MgY4AuZn2 (R-3m), Mn incorporated on the Mg sublattice, 1 in 4 / r2SCAN+rVV10 / density of states within about 0.4 eV of the Fermi level: 0.697 states/eV per atom / spin polarisation near the Fermi level: -3.81 % / net spin moment of the cell: 3.969 μB / largest spin moment on one atom: 4.462 μB
Zr2Ti2CrN5 (R3m) / r2SCAN+rVV10 / density of states within about 0.4 eV of the Fermi level: 0.329 states/eV per atom / spin polarisation near the Fermi level: -7.48 % / largest spin moment on one atom: 2.400 μB
A15 Cr3Ge, Ga incorporated on the Cr sublattice, 1 in 24 / SG4 / density of states within about 0.4 eV of the Fermi level: 0.796 states/eV per atom
Ta3W2Fe (P4/mmm), Os substituting for Fe, 1 in 4 / N12 / density of states within about 0.4 eV of the Fermi level: 0.670 states/eV per atom / spin polarisation near the Fermi level: 16.99 % / net spin moment of the cell: 1.859 μB / largest spin moment on one atom: 1.007 μB
CaF2-type PtAl2 / WC / density of states within about 0.4 eV of the Fermi level: 0.383 states/eV per atom
Ta2Si (I4/mcm), Al incorporated on the Ta sublattice, 1 in 16 / DFT (LDA) / density of states within about 0.4 eV of the Fermi level: 0.571 states/eV per atom
SrNi2Ge (P63/mmc) / TM / density of states within about 0.4 eV of the Fermi level: 0.623 states/eV per atom
CuO (P42/mmc), Br incorporated on the O sublattice, 1 in 16 / HISS / density of states within about 0.4 eV of the Fermi level: 0.240 states/eV per atom
Hf3Pt4Si4 (C2/m), Ga incorporated on the Si sublattice (next to 3 Hf and 6 Pt), 1 in 12 / DFT-HSE06 / density of states within about 0.4 eV of the Fermi level: 0.244 states/eV per atom
TiMo (Pmmn), neutral Mo vacancy (8-fold site), 32-atom cell / r2SCAN+SOC / density of states within about 0.4 eV of the Fermi level: 0.958 states/eV per atom
TaNi5 (F-43m), Cu incorporated on the Ni sublattice (16-fold site), 1 in 20 / vdW-DF3-opt2 / density of states within about 0.4 eV of the Fermi level: 0.794 states/eV per atom
Y2Pt3PdGa4 (C222) / r2SCAN+rVV10 / density of states within about 0.4 eV of the Fermi level: 0.498 states/eV per atom